Computed values

Task: estimate the DFT-r2SCAN result for a neutral N interstitial in Sc6SbAs3S2 (P-1) (36-atom cell, from the pure elements).
Answer: defect formation energy 0.61 eV

Task: estimate the DFT-PBEsol result for a neutral calcium vacancy (4-fold site) in Sr2Ca3Zn2 (P-1, No. 2) (35-atom simulation cell, with respect to the elemental phases).
Answer: defect formation energy 1.17 eV

Task: estimate the PET-OMat-S (machine-learned potential) result for a neutral germanium vacancy (next to 6 Pt and 1 Ru) in RuPt4NiGe4 (Amm2, No. 38) (30-atom simulation cell, with respect to the elemental phases).
Answer: defect formation energy 2.25 eV

Task: estimate the SevenNet-0 (machine-learned potential) result for a neutral carbon vacancy in ScCo2C (P6_222, No. 180) (36-atom simulation cell, with respect to the elemental phases).
Answer: defect formation energy 0.63 eV

Q: What does DFT-r2SCAN give for a neutral Ge-on-Si antisite in SnSiGe2 (P-4m2) (32-atom cell, from the pure elements)?
A: The defect formation energy is -0.09 eV.

Q: What does r2SCAN+rVV10 give for neutral nitrogen in an interstitial position in ZrIrPt2 (P4/mmm, No. 123) (32-atom simulation cell, with respect to the elemental phases)?
A: The defect formation energy is 1.97 eV.

Q: What does PET-OMat-S (machine-learned potential) give for neutral antisite silver on the magnesium sublattice (next to 6 Ag and 2 Mg) in Mg4Ag3 (R-3, No. 148) (in the silver-rich limit, using a cell of 28 atoms)?
A: The defect formation energy is -0.25 eV.

Q: What does DFT-r2SCAN give for neutral antisite carbon on the germanium sublattice (1-fold site) in ordered Ge0.75Si0.25C (Pm, No. 6) (32-atom simulation cell, with respect to the elemental phases)?
A: The defect formation energy is 0.91 eV.